Simulation summary

Task: estimate the LDA result for Ge3C (space group P3m1).
Answer: isotropic aggregate V_S 3.223 km/s and Debye temperature from elastic constants 420.8 K

Q: What does LDA give for Al3As2P (space group P3m1)?
A: The isotropic aggregate V_S is 3.584 km/s and the Debye temperature from elastic constants is 426.6 K.